DFT results

Within transition-state theory on rev-vdW-DF2//r²SCAN+rVV10, the reaction [C2F3O2]* + Ru(tmm)(CO)3 → [C2F3O2]Ru(tmm)(CO)2* + CO (Ru(tmm)(CO)3 = tricarbonyl(trimethylenemethane)ruthenium) at a full inhibitor layer of CF3COOH (bound by CF3COOH + OH* → C2O2F3* + H2O; 3.4 per nm²) on amorphous SiO2 with 4.1 OH per nm² (1.45 nm² cell, gas at 10 Pa) (remark: not checked against measurements; an unconfirmed saddle; one patch of a glass that a learned potential made; the slab has a lower form; with estimated vibrations) is found to have a log10 of net reaction events per site per second at 150 °C, disregarding competing reactions of -18.6, a log10 of net reaction events per site per second at 250 °C, disregarding competing reactions of -15.4 and a log10 of net reaction events per site per second at 350 °C, disregarding competing reactions of -13.2. The reaction Hf(NMe2)4 → C8H23HfN4* + H* (by C-H scission; Hf(NMe2)4 = tetrakis(dimethylamido)hafnium) at a full inhibitor layer of thiophene (bound by thiophene → C4H4S*; 2.5 per nm²), less one molecule per cell, on clean (0001) surface of ruthenium (1.57 nm² cell, gas at 10 Pa) was studied in transition-state theory on r²SCAN+rVV10 (remark: not checked against measurements; assumes that the H is carried off; with estimated vibrations), where its log10 of net reaction events per site per second at 150 °C, disregarding competing reactions equals 4.1, its log10 of net reaction events per site per second at 250 °C, disregarding competing reactions equals 4.1 and its log10 of net reaction events per site per second at 350 °C, disregarding competing reactions equals 3.9. The reaction O-H* + Hf(MeCp)2Me(OMe) → O-Hf(MeCp)2(OMe)* + CH4 (Hf(MeCp)2Me(OMe) = methoxo(methyl)bis(methylcyclopentadienyl)hafnium) on hydroxylated ZrO2(-111) in the monoclinic phase, with 4.5 bridging OH/nm² (1.33 nm² cell, gas at 10 Pa) was studied in transition-state theory on optB88-vdW//r²SCAN+rVV10 (remark: r2SCAN+rVV10 missed its lab check on sticking probabilities; includes a rearrangement of the surface; other bonds change too; with estimated vibrations), where its log10 of net reaction events per site per second at 150 °C, disregarding competing reactions equals 4.1, its log10 of net reaction events per site per second at 250 °C, disregarding competing reactions equals 4.0, its log10 of net reaction events per site per second at 350 °C, disregarding competing reactions equals 3.4 and its log10 of net reaction events per site per second at 450 °C, disregarding competing reactions equals 2.5. Within transition-state theory on r²SCAN+rVV10, the reaction AlHMe2 → C2H6Al* + H* (by C-H scission, on the surface's metal atoms; AlHMe2 = hydridodimethylaluminium) on bare (100) face of TiN (1.16 nm² cell, gas at 10 Pa) (remark: this method missed its lab check on sticking probabilities; assumes that the H is carried off) is found to have a log10 of net reaction events per site per second at 150 °C, disregarding competing reactions of -7.8, a log10 of net reaction events per site per second at 250 °C, disregarding competing reactions of -4.0, a log10 of net reaction events per site per second at 350 °C, disregarding competing reactions of -1.3 and a log10 of net reaction events per site per second at 450 °C, disregarding competing reactions of 0.6. The reaction Mo(CO)6 → Mo(CO)5* + CO at a full inhibitor layer of 1,2,4-triazole (bound by triazole + OH* → C2H2N3* + H2O; 2.7 per nm²) on a-Al2O3 slab with 7.2 surface OH per nm² (1.11 nm² cell, gas at 10 Pa) was studied in transition-state theory on rev-vdW-DF2//r²SCAN+rVV10 (remark: not checked against measurements; one patch of a glass that a learned potential made; the slab has a lower form; with estimated vibrations), where its log10 of net reaction events per site per second at 150 °C, disregarding competing reactions equals -12.0, its log10 of net reaction events per site per second at 250 °C, disregarding competing reactions equals -9.8 and its log10 of net reaction events per site per second at 350 °C, disregarding competing reactions equals -8.3. Within transition-state theory on rev-vdW-DF2//r²SCAN+rVV10, the reaction O-[C3H9Si]* + Hf(NMe2)4 → O-Hf(NMe2)3* + [C3H9Si]NMe2 (Hf(NMe2)4 = tetrakis(dimethylamido)hafnium) at a full inhibitor layer of (dimethylamino)trimethylsilane (bound by SiMe3(NMe2) + H* → SiC3H9* + C2H7N; 2.0 per nm²) on β-Si3N4(0001) with 6.0 OH and 6.0 NH per nm² (1.50 nm² cell, gas at 10 Pa) (remark: not checked against measurements; from a constrained structure, not a true saddle; the slab has a lower form; with estimated vibrations) is found to have a log10 of net reaction events per site per second at 150 °C, disregarding competing reactions of -28.4, a log10 of net reaction events per site per second at 250 °C, disregarding competing reactions of -23.5 and a log10 of net reaction events per site per second at 350 °C, disregarding competing reactions of -20.2. The reaction BuSH → SBu* + H* (by S-H scission, on the surface's metal atoms; BuSH = butanethiol) on 0.50 ML O/Mo(110) in the (2×1) phase (3-fold hollow sites) (1.12 nm² cell, gas at 10 Pa) was studied in transition-state theory on optB88-vdW//r²SCAN+rVV10 (remark: r2SCAN+rVV10 missed its lab check on sticking probabilities; assumes that the H is carried off; with estimated vibrations), where its log10 of net reaction events per site per second at 150 °C, disregarding competing reactions equals 4.4, its log10 of net reaction events per site per second at 250 °C, disregarding competing reactions equals 4.4, its log10 of net reaction events per site per second at 350 °C, disregarding competing reactions equals 4.3 and its log10 of net reaction events per site per second at 450 °C, disregarding competing reactions equals 4.3. The reaction WOCl4 → WOCl* + Cl* + Cl* + Cl* (in which further bonds part too) on clean (110) surface of tungsten (1.13 nm² cell, gas at 10 Pa) was studied in transition-state theory on r²SCAN+rVV10 (remark: this method missed its lab check on sticking probabilities; an upper limit; no saddle was found; other bonds change too; the adsorbed molecule has a nearly broken bond), where its log10 of net reaction events per site per second at 150 °C, disregarding competing reactions equals 4.1, its log10 of net reaction events per site per second at 250 °C, disregarding competing reactions equals 4.1, its log10 of net reaction events per site per second at 350 °C, disregarding competing reactions equals 4.1 and its log10 of net reaction events per site per second at 450 °C, disregarding competing reactions equals 4.0. The reaction O-H* + Ru(tmm)(CO)3 → O-Ru(CO)3(tmm·H)* (Ru(tmm)(CO)3 = tricarbonyl(trimethylenemethane)ruthenium) at a full inhibitor layer of acetylacetone (enol) (bound by Hacac + OH* → C5H7O2* + H2O; 3.3 per nm²), less one molecule per cell, on a-HfO2 slab with 6.7 surface OH per nm² (1.19 nm² cell, gas at 10 Pa) was studied in transition-state theory on r²SCAN+rVV10 (remark: not checked against measurements; a higher saddle may lie on the way; an unconfirmed saddle; one patch of a glass that a learned potential made; the product can fall back, so it assumes a further step that takes 1 s; with estimated vibrations), where its log10 of net reaction events per site per second at 150 °C, disregarding competing reactions equals -24.0, its log10 of net reaction events per site per second at 250 °C, disregarding competing reactions equals -22.2 and its log10 of net reaction events per site per second at 350 °C, disregarding competing reactions equals -21.0. Within transition-state theory on rev-vdW-DF2//r²SCAN+rVV10, the reaction [I]* + Ru(EtCp)2 → EtCp* + [I]Ru(EtCp) (Ru(EtCp)2 = bis(ethylcyclopentadienyl)ruthenium) at a full inhibitor layer of iodoethane (bound by EtI → C2H5* + I*; 2.7 per nm²) on clean (111) surface of copper (1.48 nm² cell, gas at 10 Pa) (remark: not checked against measurements; no saddle was found; the products lie above the transition state; with estimated vibrations) is found to have a log10 of net reaction events per site per second at 150 °C, disregarding competing reactions of -34.6, a log10 of net reaction events per site per second at 250 °C, disregarding competing reactions of -27.4 and a log10 of net reaction events per site per second at 350 °C, disregarding competing reactions of -22.6.